DFT results

compound	space group	system	method	remark	result
ordered CaAuAs₀.₅Sb₀.₅	P3m1	-	optB88-vdW	-	lowest optical phonon at the zone centre (negative if imaginary) 49.38 cm⁻¹
Pd₂NiGe₄	R3̄m	-	DFT-r2SCAN	-	formation energy -0.20 eV/atom
Pd	Fm-3m	-	DFT-r2SCAN	-	electron-phonon coupling constant λ 0.394; electrons' mean free path at 300 K 7.693 nm
Rb₂PI₅	I4mm	-	PET-OMat-S (machine-learned potential)	-	formation energy -0.89 eV/atom
Ni₂CuZn	C2/m	-	DFT-PBEsol	-	net magnetic moment 0.02 μB/atom
RbCdClBr₂	P2₁/m	ε_biax = +1.5% in the (001) plane, all other strains zero	DFT-PBEsol	-	energy relative to the unstrained cell 1.544 meV/atom; mean in-plane stress, positive in tension 0.497 GPa
Ta₆NiPt₃	Amm2	-	DFT-PBEsol	doubtful: it relaxed to a cell whose proportions differ from the given one's by over 8%	longitudinal speed of sound in a polycrystal 4.341 km/s; transverse speed of sound in a polycrystal 2.036 km/s; elastic Debye temperature 269.4 K
ScAl5N6	P3m1	-	DFT-PBEsol	doubtful	hole mass (harmonic mean over directions) 1.403 m_e
Cs₂CaMgAs₂	P4̄m2	-	PET-OMat-S (machine-learned potential)	-	bulk modulus 19 GPa
BaWF₆	Fm3̄m	uniaxial strain ε = -2% along [001]	vdW-DF3-opt1	-	volume 23.1 Å³/atom
Sr₂AgMg	Amm2	-	SevenNet-l3i5 (machine-learned potential)	without LO-TO splitting	highest zone-center phonon frequency 168 cm-1
purple plague (AuAl₂)	Fm3̄m	-1.5% (111) biaxial strain	HSEsol+SOC	without LO-TO splitting	highest zone-center phonon frequency 281 cm-1
HfTa₂C₃	P3̄m1	-	MACE-MPA-0 (machine-learned potential)	-	formation energy -0.55 eV/atom
ordered Ga₀.₂₅Al₀.₇₅Sb₀.₂₅As₀.₇₅	R3m	uniaxial strain ε = -3.6% along [11̄00]	DFT (LDA)	-	lowest optical phonon at the zone centre (negative if imaginary) 42.79 cm⁻¹
ordered Ba₀.₅Ca₀.₅N₆	Pm	-	r2SCAN+SOC	doubtful: the cell and its end members may not have kept one structure	energy of mixing from BaN6 and CaN6 in the P21/m structure 21.20 meV/atom
Hf2PtSe6	P-3m1	-	r2SCAN+D3(BJ)	-	volume 24.0 Å³/atom